DFT results

When MgCd₂ZnSb₄ [Pc, No. 7] (temperature: 600, bands: hse06, carriers: electrons, doping: 19) is calculated with r2SCAN's bands fitted to HSE06's (with spin-orbit coupling), the band-gap energy of the bands employed, from HSE06 with spin-orbit coupling (SOC) is 0.53 eV.